Relaxed structures from a DFT study of W on Cd's site in Mg3CdTe4 (P-43m)

They can include metastable forms and reference structures, such as a clean host or a free molecule. Learned potentials proposed many of the starting structures, and made any amorphous part.

A periodic cell (Cd5Mg18Te24W, charge +4), relaxed in r2SCAN+rVV10 with forces of up to 0.29 eV/Å left:
48
Lattice="6.4584 -6.4584 6.4584 6.4584 -6.4584 -6.4584 6.4584 12.9167 0" pbc="T T T"
W 6.456 -6.453 -6.454
Te 7.918 -4.985 -4.992
Te 11.448 4.995 -4.994
Te 11.278 -1.67 -4.796
Te 8.093 1.671 -4.795
Mg 9.686 0.001 -3.272
Mg 9.828 -6.55 -3.149
Mg 6.349 -3.096 -3.141
Mg 13.018 3.096 -3.142
Mg 9.544 6.556 -3.148
Te 8.094 -8.083 -1.678
Te 11.259 -4.777 -1.656
Te 8.142 -1.662 -1.67
Te 11.232 1.661 -1.668
Te 8.115 4.777 -1.659
Te 11.281 8.081 -1.668
Te 14.51 -1.575 -1.589
Te 4.865 1.575 -1.584
Mg 16.009 -3.334 -0.132
Mg 3.359 3.33 -0.129
Cd 6.462 -6.462 -0.022
Cd 12.905 -6.339 -0.001
Mg 9.694 -3.218 0.018
Cd 6.598 -0.006 0.001
Cd 12.777 0 -0.001
Mg 9.677 3.217 0.017
Cd 6.471 6.335 0
Mg 9.57 -9.571 0.116
Mg 3.341 -3.341 0.111
Te 11.282 -8.055 1.61
Te 8.065 -4.846 1.619
Te 4.858 -1.629 1.603
Te 14.508 1.63 1.603
Te 11.307 4.846 1.616
Te 8.088 8.065 1.605
Te 11.244 -1.639 1.673
Te 8.129 1.638 1.674
Mg 9.784 -6.32 3.147
Mg 6.612 -3.104 3.139
Mg 12.754 3.101 3.138
Mg 9.587 6.324 3.139
Mg 12.882 -3.228 3.23
Mg 6.487 3.227 3.228
Mg 9.687 0 3.262
Te 8.055 -1.602 4.898
Te 11.317 1.599 4.902
Te 5.001 -4.984 4.996
Te 14.358 4.994 5.003

A periodic cell (Cd5Mg18Te24W, charge +2, atomic moments summing to 1.7 μB), relaxed in r2SCAN+rVV10:
48
Lattice="6.4584 -6.4584 6.4584 6.4584 -6.4584 -6.4584 6.4584 12.9167 0" pbc="T T T"
W 6.452 -6.452 -6.451
Te 7.98 -4.937 -4.942
Te 11.389 4.939 -4.944
Te 11.272 -1.666 -4.823
Te 8.099 1.666 -4.82
Mg 9.688 0 -3.261
Mg 9.733 -6.52 -3.205
Mg 6.396 -3.186 -3.21
Mg 12.975 3.188 -3.212
Mg 9.642 6.523 -3.207
Te 11.251 -4.81 -1.657
Te 8.112 -1.661 -1.676
Te 11.264 1.661 -1.675
Te 8.123 4.81 -1.662
Te 4.815 -4.813 -1.635
Te 14.513 -1.613 -1.615
Te 4.86 1.612 -1.612
Te 14.558 4.813 -1.639
Te 11.39 -11.387 -1.512
Te 7.972 11.394 -1.508
Mg 16.096 -3.261 -0.075
Mg 3.273 3.26 -0.075
Cd 6.459 -6.459 -0.004
Cd 12.899 -6.397 0.003
Mg 9.692 -3.216 0.001
Cd 6.521 -0.026 -0.002
Cd 12.855 0.024 -0.001
Mg 9.68 3.216 -0.002
Cd 6.476 6.394 0
Mg 9.651 -9.646 0.073
Mg 9.72 9.65 0.07
Te 11.264 -8.057 1.645
Te 8.086 -4.828 1.618
Te 4.85 -1.654 1.643
Te 11.268 -1.627 1.641
Te 8.103 1.629 1.641
Te 14.518 1.658 1.645
Te 11.285 4.829 1.617
Te 8.106 8.062 1.641
Mg 9.707 -6.377 3.221
Mg 6.542 -3.2 3.218
Mg 12.905 -3.217 3.221
Mg 9.684 0 3.238
Mg 6.463 3.217 3.221
Mg 12.825 3.2 3.22
Mg 9.662 6.379 3.217
Te 8.073 -1.608 4.861
Te 11.296 1.605 4.862

A periodic cell (Cd5Mg18Te24W), relaxed in r2SCAN+rVV10 with forces of up to 0.13 eV/Å left:
48
Lattice="6.4584 -6.4584 6.4584 6.4584 -6.4584 -6.4584 6.4584 12.9167 0" pbc="T T T"
Te 8.024 -4.901 -4.922
Te 11.371 4.928 -4.924
Te 11.283 -1.638 -4.842
Te 8.114 1.66 -4.841
Mg 9.678 -6.464 -3.252
Mg 6.461 -3.24 -3.259
Mg 9.698 0.011 -3.252
Mg 12.925 3.257 -3.261
Mg 9.713 6.484 -3.256
Te 11.269 -4.822 -1.657
Te 8.103 -1.637 -1.671
Te 11.291 1.657 -1.663
Te 8.126 4.837 -1.661
Te 8.104 -8.097 -1.639
Te 4.826 -4.805 -1.635
Te 14.546 -1.629 -1.644
Te 1.573 -1.544 -1.551
Te 4.848 1.646 -1.647
Te 11.367 -11.349 -1.546
Mg 9.703 -9.682 0.01
Cd 6.466 -6.453 -0.008
Cd 12.919 -6.439 -0.007
Mg 3.228 -3.215 0.009
Mg 9.692 -3.216 -0.015
Mg 16.17 -3.202 -0.017
Cd 6.47 -0.012 -0.015
Cd 12.927 0.03 -0.013
Mg 3.23 3.223 -0.019
Mg 9.698 3.236 -0.01
Cd 6.487 6.453 -0.007
Te 11.28 -8.069 1.642
Te 8.098 -4.812 1.622
Te 4.842 -1.642 1.643
Te 11.29 -1.617 1.617
Te 8.099 1.638 1.62
Te 14.545 1.666 1.647
Te 11.288 4.834 1.627
Te 8.113 8.089 1.644
Mg 9.681 -6.437 3.239
Mg 6.472 -3.237 3.245
Mg 12.932 -3.21 3.212
Mg 9.699 0.012 3.222
Mg 6.458 3.228 3.216
Mg 9.712 6.463 3.248
Mg 12.916 3.262 3.251
Te 8.102 -1.618 4.822
Te 11.298 1.634 4.828
W 6.475 -6.446 6.445

A periodic cell (Cd5Mg18Te24W, atomic moments summing to 1.6 μB), relaxed in r2SCAN+rVV10 with forces of up to 0.12 eV/Å left:
48
Lattice="6.4584 -6.4584 6.4584 6.4584 -6.4584 -6.4584 6.4584 12.9167 0" pbc="T T T"
Te 8.064 -4.954 -4.947
Te 11.29 4.96 -4.936
Te 11.272 -1.644 -4.829
Te 8.095 1.644 -4.83
Mg 9.714 -6.495 -3.272
Mg 6.475 -3.293 -3.308
Mg 12.89 3.294 -3.307
Mg 9.649 6.505 -3.264
Mg 9.686 0.003 -3.231
Te 4.836 -4.835 -1.66
Te 8.097 -1.685 -1.68
Te 11.278 1.683 -1.675
Te 14.535 4.837 -1.667
Te 11.252 -4.843 -1.639
Te 14.491 -1.63 -1.636
Te 4.884 1.629 -1.632
Te 8.119 4.841 -1.638
Te 1.674 -1.577 -1.513
Te 17.707 1.575 -1.495
Cd 6.458 -6.46 -0.002
Cd 12.905 -6.461 0.002
Mg 3.301 -3.252 0.027
Mg 9.668 -3.244 0.014
Mg 16.114 -3.201 -0.018
Cd 6.498 -0.049 -0.007
Cd 12.881 0.044 -0.005
Mg 3.256 3.2 -0.019
Mg 9.704 3.245 0.015
Mg 16.069 3.255 0.025
Cd 6.47 6.457 0.006
Te 11.271 -8.107 1.631
Te 11.271 -1.628 1.63
Te 8.1 1.629 1.63
Te 8.101 8.111 1.634
Te 8.092 -4.851 1.668
Te 4.895 -1.687 1.669
Te 14.474 1.694 1.668
Te 11.278 4.856 1.669
Mg 12.936 -3.203 3.221
Mg 9.686 0.002 3.244
Mg 6.434 3.204 3.221
Mg 9.731 -6.455 3.255
Mg 6.459 -3.302 3.318
Mg 12.906 3.302 3.316
Mg 9.646 6.464 3.262
Te 8.099 -1.645 4.846
Te 11.273 1.645 4.851
W 12.917 6.445 6.396

A periodic cell (Cd5Mg18Te24W, charge -2, atomic moments summing to 3.1 μB), relaxed in r2SCAN+rVV10:
48
Lattice="6.4584 -6.4584 6.4584 6.4584 -6.4584 -6.4584 6.4584 12.9167 0" pbc="T T T"
W 13.306 6.04 -5.882
Te 8.03 -4.566 -4.859
Te 11.273 -1.593 -4.785
Te 11.004 4.871 -4.85
Mg 9.014 -6.95 -3.866
Mg 13.335 3.837 -3.796
Mg 12.83 -3.286 -3.188
Mg 9.735 0.11 -3.175
Mg 6.425 -3.163 -3.131
Mg 9.662 6.542 -3.131
Te 11.112 -4.944 -1.801
Te 11.422 1.83 -1.809
Te 14.491 -1.65 -1.658
Te 8.14 -1.567 -1.6
Te 4.841 1.647 -1.601
Te 8.071 4.829 -1.597
Te 8.182 -8.165 -1.466
Te 4.792 -4.75 -1.52
Te 11.549 -11.548 -1.347
Cd 12.78 -6.401 -0.093
Mg 9.756 -3.273 -0.065
Cd 12.864 0.115 -0.11
Mg 9.778 3.218 -0.065
Cd 6.502 -6.448 0.001
Mg 16.047 -3.271 -0.024
Mg 16.286 3.086 0.034
Mg 3.249 3.32 -0.024
Cd 6.488 0.007 0.067
Cd 6.497 6.476 0.083
Mg 3.101 -3.066 0.162
Te 14.477 -4.867 1.624
Te 11.301 -1.6 1.584
Te 8.133 1.703 1.634
Te 11.283 4.845 1.645
Te 11.278 -8.071 1.664
Te 8.119 -4.776 1.65
Te 4.941 -1.678 1.723
Te 14.522 1.632 1.656
Te 8.195 8.004 1.729
Mg 9.679 -6.441 3.237
Mg 12.915 -3.2 3.216
Mg 9.706 0.022 3.203
Mg 12.918 3.257 3.232
Mg 6.444 -3.353 3.391
Mg 9.82 6.458 3.401
Te 8.077 -8.062 4.808
Te 8.091 -1.573 4.802
Te 11.303 1.633 4.857

A periodic cell (Cd5Mg18Te24W, charge -4), relaxed in r2SCAN+rVV10 with forces of up to 0.17 eV/Å left:
48
Lattice="6.4584 -6.4584 6.4584 6.4584 -6.4584 -6.4584 6.4584 12.9167 0" pbc="T T T"
W 6.876 -6.013 -5.873
Te 11.486 5.062 -4.883
Te 8.231 1.717 -4.837
Te 8.474 -4.34 -4.562
Mg 8.683 -7.176 -4.192
Mg 5.686 -4.213 -4.188
Mg 6.49 3.192 -3.251
Mg 9.614 -0.087 -3.192
Mg 12.784 3.269 -3.216
Mg 9.741 6.398 -3.215
Mg 12.835 -3.238 -3.146
Te 11.176 -4.904 -1.752
Te 7.968 -1.727 -1.736
Te 14.576 -1.605 -1.627
Te 4.912 1.579 -1.648
Te 11.236 1.581 -1.592
Te 14.529 4.74 -1.604
Te 8.093 4.805 -1.602
Te 11.229 8.083 -1.571
Te 11.51 -11.465 -1.342
Te 1.494 -1.376 -1.308
Mg 3.35 3.303 -0.152
Mg 9.688 -3.21 -0.147
Mg 9.784 -9.711 -0.04
Cd 6.527 -6.42 0.002
Cd 12.829 -6.318 0.007
Mg 3.255 -3.109 -0.041
Cd 6.578 -0.112 0.04
Mg 16.326 -3.061 0.068
Cd 12.975 0.032 0.077
Mg 9.714 3.244 0.066
Cd 6.586 6.595 0.069
Te 11.275 -1.643 1.641
Te 4.916 4.911 1.602
Te 11.225 -8.042 1.673
Te 8.152 -4.77 1.667
Te 4.865 -1.663 1.72
Te 8.099 1.692 1.705
Te 14.601 1.693 1.72
Te 11.31 4.857 1.691
Te 8.186 8.213 1.746
Mg 9.594 -6.524 3.325
Mg 6.416 -3.335 3.333
Mg 9.718 0.035 3.257
Mg 13.069 3.421 3.36
Mg 9.821 6.57 3.362
Te 8.086 -1.572 4.806
Te 11.363 1.699 4.821

A periodic cell (Cd5Mg18Te24W, charge -4, atomic moments summing to 1.9 μB), relaxed in r2SCAN+rVV10 with forces of up to 0.14 eV/Å left:
48
Lattice="6.4584 -6.4584 6.4584 6.4584 -6.4584 -6.4584 6.4584 12.9167 0" pbc="T T T"
W 12.884 6.421 -5.412
Te 10.9 4.491 -5.207
Te 8.397 -4.529 -5.077
Mg 8.732 -6.868 -3.72
Mg 6.069 -4.16 -3.736
Mg 13.11 4.089 -3.635
Mg 10.56 6.699 -3.64
Mg 12.731 -3.292 -3.259
Mg 6.654 3.335 -3.243
Mg 9.733 0.054 -3.121
Te 11.41 1.861 -1.772
Te 11.089 -4.933 -1.733
Te 8.089 -1.705 -1.707
Te 14.381 -1.606 -1.747
Te 4.985 1.668 -1.705
Te 8.331 4.977 -1.746
Te 11.505 -11.495 -1.3
Te 8.216 -8.215 -1.288
Te 4.788 -4.724 -1.281
Te 1.442 -1.421 -1.282
Mg 15.871 -3.5 -0.359
Mg 3.397 3.458 -0.288
Mg 9.751 3.293 -0.055
Cd 12.669 -6.466 0.013
Mg 9.709 -3.221 -0.047
Cd 6.514 -0.127 -0.003
Cd 12.914 0.223 -0.035
Cd 6.714 6.48 0.01
Cd 6.517 -6.465 0.104
Mg 9.877 -9.874 0.248
Mg 3.117 -3.06 0.209
Te 14.496 -4.93 1.59
Te 11.359 -1.622 1.578
Te 8.082 1.71 1.582
Te 4.855 4.939 1.567
Te 8.155 -4.775 1.758
Te 4.806 -1.534 1.814
Te 14.592 1.572 1.835
Te 11.282 4.819 1.765
Te 8.084 8.163 1.835
Te 11.322 -8.129 1.872
Mg 9.695 0.01 3.09
Mg 9.614 -6.512 3.425
Mg 6.344 -3.318 3.352
Mg 13.041 3.335 3.381
Mg 9.773 6.549 3.398
Te 8.021 -1.5 4.732
Te 11.355 1.515 4.738

A periodic cell (Cd5Mg18Te24W, charge -3, atomic moments summing to 2.6 μB), relaxed in r2SCAN+rVV10:
48
Lattice="6.4584 -6.4584 6.4584 6.4584 -6.4584 -6.4584 6.4584 12.9167 0" pbc="T T T"
W 6.404 -6.402 -5.545
Te 8.407 -4.5 -4.965
Te 11.069 4.472 -5.036
Te 8.066 1.542 -4.828
Mg 8.696 -7.038 -3.915
Mg 5.99 -4.024 -3.817
Mg 10.387 6.742 -3.656
Mg 13.039 3.574 -3.381
Mg 12.791 -3.282 -3.211
Mg 6.628 3.322 -3.228
Mg 9.706 -0.016 -3.134
Te 8.335 4.981 -1.774
Te 11.136 -4.91 -1.725
Te 8.043 -1.714 -1.709
Te 14.459 -1.619 -1.672
Te 4.972 1.688 -1.665
Te 11.375 1.744 -1.695
Te 4.809 -4.745 -1.369
Te 14.582 4.786 -1.382
Te 11.458 -11.418 -1.334
Te 1.478 -1.409 -1.319
Mg 15.96 -3.453 -0.226
Mg 3.399 3.463 -0.215
Mg 9.692 -3.228 -0.078
Cd 12.729 -6.407 -0.003
Cd 6.544 -0.085 -0.009
Cd 12.914 0.111 0.03
Mg 9.741 3.31 -0.049
Cd 6.698 6.462 -0.018
Mg 9.77 -9.764 0.135
Cd 6.491 -6.411 0.142
Mg 3.185 -3.081 0.119
Te 11.322 -1.652 1.605
Te 8.105 1.717 1.593
Te 4.915 4.944 1.597
Te 11.245 -8.072 1.779
Te 8.136 -4.752 1.752
Te 4.821 -1.55 1.759
Te 14.562 1.643 1.766
Te 11.298 4.828 1.752
Te 8.179 8.119 1.763
Mg 9.705 0.027 3.118
Mg 9.631 -6.454 3.41
Mg 6.371 -3.263 3.353
Mg 13.025 3.345 3.39
Mg 9.791 6.517 3.403
Te 8.051 -1.494 4.765
Te 11.36 1.543 4.768

A periodic cell (Cd5Mg18Te24W, charge -1, atomic moments summing to 3.6 μB), relaxed in r2SCAN+rVV10:
48
Lattice="6.4584 -6.4584 6.4584 6.4584 -6.4584 -6.4584 6.4584 12.9167 0" pbc="T T T"
Te 8.069 -4.824 -4.839
Te 11.291 -1.621 -4.84
Te 8.099 1.644 -4.842
Te 11.314 4.845 -4.831
Mg 9.658 -6.44 -3.265
Mg 6.463 -3.239 -3.252
Mg 12.928 3.259 -3.253
Mg 9.731 6.467 -3.26
Mg 9.695 0.013 -3.243
Mg 6.47 3.236 -3.235
Te 11.288 -4.82 -1.654
Te 8.107 4.843 -1.653
Te 8.116 -8.095 -1.633
Te 4.821 -4.802 -1.627
Te 8.097 -1.619 -1.647
Te 14.573 -1.629 -1.649
Te 4.825 1.65 -1.643
Te 11.297 1.638 -1.644
Mg 9.73 -9.715 -0.021
Cd 12.916 -6.465 -0.01
Cd 6.471 -6.45 -0.025
Mg 3.203 -3.183 -0.019
Mg 9.692 -3.227 -0.019
Mg 16.188 -3.193 0.013
W 0.012 -0.005 0.01
Cd 6.458 0.01 -0.009
Cd 12.94 0.005 -0.012
Mg 3.205 3.214 0.015
Mg 9.703 3.248 -0.018
Cd 6.479 6.481 -0.008
Te 11.279 -8.08 1.634
Te 8.101 -4.81 1.622
Te 4.829 -1.62 1.628
Te 11.29 -1.628 1.621
Te 14.561 1.641 1.627
Te 8.105 1.65 1.622
Te 11.291 4.835 1.621
Te 8.112 8.1 1.634
Mg 9.666 -6.464 3.243
Mg 6.446 -3.239 3.233
Mg 9.697 0.011 3.222
Mg 6.464 3.245 3.221
Mg 12.942 3.258 3.231
Mg 9.732 6.491 3.245
Te 8.071 -8.064 4.827
Te 4.873 -4.839 4.838
Te 8.104 -1.628 4.809
Te 11.291 1.646 4.813

A periodic cell (Cd5Mg18Te24W, charge +1, atomic moments summing to 2.4 μB), relaxed in r2SCAN+rVV10 with forces of up to 0.14 eV/Å left:
48
Lattice="6.4584 -6.4584 6.4584 6.4584 -6.4584 -6.4584 6.4584 12.9167 0" pbc="T T T"
Te 8.042 -4.975 -4.954
Te 11.314 4.984 -4.947
Te 11.269 -1.656 -4.827
Te 8.1 1.657 -4.827
Mg 6.445 -3.268 -3.291
Mg 12.919 3.271 -3.293
Mg 9.732 -6.516 -3.245
Mg 9.686 0.002 -3.242
Mg 9.632 6.525 -3.236
Te 4.842 -4.838 -1.658
Te 8.101 -1.694 -1.693
Te 11.271 1.694 -1.69
Te 14.528 4.841 -1.667
Te 11.249 -4.831 -1.649
Te 14.487 -1.615 -1.622
Te 4.888 1.616 -1.616
Te 8.121 4.83 -1.647
Te 1.697 -1.6 -1.501
Te 17.686 1.597 -1.48
Cd 6.458 -6.46 0.006
Cd 12.91 -6.429 -0.004
Mg 9.673 -3.237 0.012
Mg 16.103 -3.215 -0.041
Cd 6.519 -0.058 -0.005
Cd 12.856 0.052 -0.007
Mg 3.267 3.217 -0.043
Mg 9.698 3.237 0.014
Cd 6.465 6.427 0
Mg 3.33 -3.293 0.066
Mg 16.039 3.296 0.064
Te 11.277 -8.087 1.63
Te 11.267 -1.624 1.629
Te 8.102 1.625 1.631
Te 8.095 8.092 1.633
Te 8.091 -4.851 1.664
Te 4.896 -1.69 1.675
Te 14.47 1.691 1.672
Te 11.281 4.854 1.665
Mg 9.747 -6.422 3.237
Mg 12.923 -3.206 3.219
Mg 9.687 0.003 3.241
Mg 6.446 3.207 3.219
Mg 9.633 6.432 3.243
Mg 6.496 -3.28 3.304
Mg 12.872 3.277 3.301
Te 8.095 -1.634 4.854
Te 11.279 1.636 4.86
W 12.919 6.446 6.355

A periodic cell (Cd5Mg18Te24W, charge +3, atomic moments summing to 0.9 μB), relaxed in r2SCAN+rVV10 with forces of up to 0.11 eV/Å left:
48
Lattice="6.4584 -6.4584 6.4584 6.4584 -6.4584 -6.4584 6.4584 12.9167 0" pbc="T T T"
Te 7.946 -4.971 -4.941
Te 11.441 4.965 -4.94
Te 11.284 -1.669 -4.804
Te 8.09 1.669 -4.803
Mg 9.686 -0.001 -3.266
Mg 9.796 -6.541 -3.201
Mg 6.38 -3.146 -3.198
Mg 13.002 3.135 -3.196
Mg 9.584 6.539 -3.198
Te 8.098 -8.09 -1.678
Te 11.251 -4.798 -1.659
Te 8.129 -1.67 -1.678
Te 11.248 1.666 -1.678
Te 8.124 4.796 -1.659
Te 11.288 8.08 -1.671
Te 14.501 -1.597 -1.6
Te 4.877 1.593 -1.597
Mg 16.043 -3.303 -0.109
Mg 3.333 3.298 -0.108
Cd 6.466 -6.465 -0.016
Cd 12.899 -6.367 0
Mg 9.693 -3.219 0.009
W 0.006 0.003 0.004
Cd 6.567 -0.024 -0.001
Cd 12.807 0.015 -0.005
Mg 9.681 3.216 0.008
Cd 6.481 6.366 0.003
Mg 3.313 -3.307 0.07
Mg 16.063 3.306 0.082
Te 11.271 -8.058 1.615
Te 8.086 -4.848 1.619
Te 4.873 -1.66 1.614
Te 14.502 1.649 1.612
Te 11.298 4.839 1.617
Te 8.113 8.059 1.612
Te 11.255 -1.632 1.656
Te 8.119 1.631 1.656
Mg 9.751 -6.359 3.198
Mg 6.594 -3.158 3.188
Mg 12.894 -3.214 3.228
Mg 6.478 3.213 3.227
Mg 12.794 3.157 3.193
Mg 9.625 6.347 3.187
Mg 9.689 0.002 3.255
Te 4.994 -4.965 4.925
Te 8.074 -1.6 4.887
Te 11.306 1.599 4.888
Te 14.384 4.959 4.934

A periodic cell (Cd5Mg18Te24W, charge -2, atomic moments summing to 3.1 μB), relaxed in r2SCAN+rVV10:
48
Lattice="6.4584 -6.4584 6.4584 6.4584 -6.4584 -6.4584 6.4584 12.9167 0" pbc="T T T"
W 6.148 -6.125 -5.805
Te 8.403 -4.781 -4.899
Te 11.289 4.531 -4.889
Te 8.115 1.57 -4.788
Mg 6.014 -3.896 -3.832
Mg 10.378 6.923 -3.839
Mg 9.725 -6.459 -3.186
Mg 9.667 -0.108 -3.162
Mg 12.914 3.166 -3.164
Mg 6.586 3.286 -3.189
Te 7.978 -1.82 -1.794
Te 8.299 4.966 -1.811
Te 4.927 1.642 -1.665
Te 11.322 -4.817 -1.585
Te 14.55 -1.638 -1.612
Te 11.256 1.575 -1.576
Te 14.487 4.884 -1.624
Te 11.302 -11.277 -1.508
Te 4.711 -4.69 -1.45
Te 1.381 -1.359 -1.346
Mg 16.109 -3.364 -0.07
Cd 6.551 -0.111 -0.09
Mg 3.383 3.32 -0.078
Mg 9.656 3.31 -0.053
Cd 6.649 6.418 -0.077
Cd 6.382 -6.383 0.027
Mg 9.611 -3.209 -0.049
Mg 16.104 3.265 0.019
Cd 12.886 -6.495 0.085
Mg 3.089 -3.046 0.074
Cd 12.924 -0.006 0.081
Te 11.276 -1.702 1.64
Te 8.1 1.633 1.584
Te 4.93 4.888 1.617
Te 11.167 -8.032 1.701
Te 8.099 -4.823 1.678
Te 4.878 -1.611 1.683
Te 14.488 1.721 1.682
Te 11.281 4.817 1.677
Te 8.132 8.085 1.702
Mg 9.696 -0.007 3.182
Mg 6.471 3.212 3.217
Mg 6.435 -3.27 3.285
Mg 9.753 6.488 3.303
Mg 9.586 -6.464 3.4
Mg 12.963 3.352 3.381
Te 8.092 -1.606 4.831
Te 11.325 1.562 4.792

A periodic cell (Cd5Mg18Te24W, charge -1, atomic moments summing to 3.6 μB), relaxed in r2SCAN+rVV10:
48
Lattice="6.4584 -6.4584 6.4584 6.4584 -6.4584 -6.4584 6.4584 12.9167 0" pbc="T T T"
W 6.575 -6.532 -6.351
Te 8.066 -4.767 -4.801
Te 11.283 -1.613 -4.82
Te 8.079 1.642 -4.825
Te 11.283 4.836 -4.825
Mg 9.62 -6.456 -3.28
Mg 12.928 3.276 -3.261
Mg 6.444 -3.202 -3.21
Mg 12.907 -3.218 -3.219
Mg 9.691 0.028 -3.226
Mg 6.455 3.241 -3.215
Mg 9.72 6.465 -3.24
Te 11.263 -4.834 -1.657
Te 8.117 -8.108 -1.616
Te 4.825 -4.811 -1.61
Te 8.094 -1.597 -1.621
Te 14.566 -1.632 -1.643
Te 4.813 1.651 -1.618
Te 11.303 1.654 -1.638
Te 8.096 4.845 -1.63
Mg 9.748 -9.736 -0.023
Cd 6.48 -6.454 -0.003
Cd 12.896 -6.456 -0.003
Mg 3.199 -3.19 -0.008
Mg 9.69 -3.227 -0.014
Mg 16.163 -3.21 0.019
Cd 6.447 0.019 0.026
Cd 12.939 0.01 -0.01
Mg 3.2 3.237 0.023
Mg 9.705 3.252 -0.006
Cd 6.48 6.485 0.025
Te 11.266 -8.074 1.642
Te 8.095 -4.798 1.639
Te 4.822 -1.633 1.648
Te 11.287 -1.626 1.626
Te 14.562 1.637 1.633
Te 8.104 1.661 1.64
Te 11.289 4.839 1.639
Te 8.126 8.099 1.663
Mg 9.691 0.007 3.231
Mg 12.93 3.241 3.233
Mg 9.659 -6.455 3.251
Mg 6.426 -3.256 3.272
Mg 9.75 6.498 3.283
Te 8.089 -1.619 4.818
Te 11.288 1.636 4.83
Te 14.537 4.829 4.816
Te 4.932 -4.905 4.915

A periodic cell (Cd11Mg36Te48W, charge +2, atomic moments summing to 1.7 μB), relaxed in r2SCAN+rVV10:
96
Lattice="6.4584 12.9167 6.4584 6.4584 6.4584 -12.9167 -6.4584 12.9167 -6.4584" pbc="T T T"
W 0.002 19.369 -19.368
Te 1.522 20.897 -17.851
Mg 3.239 12.906 -16.132
Mg 0.07 16.105 -16.103
Mg 3.272 19.302 -16.101
Te 4.81 14.573 -14.563
Te 4.808 21.01 -14.565
Te 1.617 17.754 -14.528
Te 4.829 27.443 -14.542
Cd -0.003 12.924 -12.91
Cd 6.458 12.987 -12.915
Mg 3.232 16.15 -12.9
Cd -0.004 19.375 -12.857
Cd 6.459 19.374 -12.913
Mg 3.22 22.586 -12.91
Cd 6.455 25.78 -12.916
Mg 3.189 9.73 -12.837
Te 4.839 11.311 -11.297
Te 1.629 14.554 -11.28
Te 8.103 14.574 -11.269
Te -1.648 17.733 -11.261
Te 4.818 17.754 -11.278
Te 1.634 21.01 -11.264
Te 8.108 21.015 -11.261
Te 4.821 24.177 -11.282
Te 8.082 27.439 -11.288
Mg -0.009 9.702 -9.674
Mg 3.231 12.933 -9.681
Mg -3.192 12.991 -9.726
Mg 0.012 16.158 -9.679
Mg 6.444 16.153 -9.694
Mg 9.645 19.308 -9.725
Mg 3.217 19.368 -9.674
Mg 6.447 22.591 -9.677
Mg 3.234 25.818 -9.698
Mg 3.185 6.532 -9.646
Mg 6.383 9.729 -9.648
Te 4.835 8.079 -8.073
Te 1.652 11.273 -8.104
Te 8.1 11.256 -8.113
Te -1.616 14.538 -8.08
Te 4.829 14.558 -8.094
Te 1.623 17.749 -8.07
Te 8.07 17.759 -8.078
Te 4.802 21.019 -8.087
Te 1.638 24.198 -8.104
Te 8.102 24.179 -8.086
Te 4.817 27.479 -8.112
Te 11.398 20.896 -7.971
Mg 3.239 3.244 -6.461
Cd 0.004 6.464 -6.456
Cd 0.058 12.917 -6.46
Cd 6.468 12.921 -6.473
Mg 3.228 16.146 -6.462
Mg 9.645 16.109 -6.533
Mg -3.191 16.187 -6.531
Cd 6.4 19.379 -6.456
Mg 3.206 22.604 -6.457
Mg -3.19 9.645 -6.381
Mg 3.235 9.698 -6.445
Cd -0.016 19.382 -6.445
Te 11.39 17.85 -4.93
Te 1.635 8.095 -4.827
Te -1.613 11.295 -4.839
Te 4.843 11.289 -4.833
Te 1.649 14.552 -4.821
Te 8.12 14.564 -4.829
Te -1.655 17.715 -4.815
Te 4.808 17.742 -4.816
Te 1.626 21.024 -4.79
Te 8.064 21.004 -4.829
Te 4.798 24.2 -4.812
Mg 0.074 3.27 -3.264
Mg -0.08 22.569 -3.265
Mg 3.232 6.474 -3.224
Mg 0.016 9.692 -3.223
Mg 6.451 9.687 -3.227
Mg 3.24 12.909 -3.24
Mg 0.005 16.128 -3.235
Mg 6.454 16.146 -3.249
Mg 3.214 19.361 -3.219
Te 4.825 14.56 -1.653
Te 8.101 17.74 -1.656
Te 1.616 4.851 -1.616
Te 4.819 8.1 -1.625
Te 1.637 11.296 -1.636
Te 1.632 17.718 -1.632
Te 4.801 21.02 -1.634
Te 1.524 24.308 -1.521
Cd 6.457 12.921 -0.055
Mg 3.221 9.696 -0.01
Mg 3.235 16.131 -0.006
Te 4.836 11.303 1.616
Te 8.083 14.546 1.61
Te 4.827 17.718 1.647
Mg 3.216 6.451 3.218
